hydroxylated α-cristobalite SiO2(101) with 4.9 single silanols per nm², reaction O-Mn(C5H5)* + NH3 → O-Mn(NH2)* + CpH (co-reactant's ligand exchange; following O-H* + MnCp2 → O-Mn(C5H5)* + CpH; the grafted Mn is bonded to one O and one OH of the surface), surface supercell of 1.63 nm²; transition-state theory on rev-vdW-DF2//r²SCAN+rVV10 (remark: r2SCAN+rVV10 missed its lab check on barriers; the products lie above the transition state; the reference surface isn't in its lowest form); log₁₀ of the first-order rate constant for reaction from the adsorbed state, in s⁻¹, at 400 °C 4.2